Q: What does SevenNet-l3i5+D3(BJ) (machine-learned potential) give for K3NaNb4O12 (Im-3m) (remark: doubtful: the cell and its end members may not have kept one structure)?
A: The ΔE_mix vs. Pm-3m KNbO3 and Pm-3m NaNbO3 is 0.319 meV/atom.

Q: What does AM05 give for KNa3Nb4O12 (Im-3m) (remark: doubtful: it includes the strain energy of another functional's geometry)?
A: The ΔE_mix vs. Pm-3m KNbO3 and Pm-3m NaNbO3 is 0.888 meV/atom.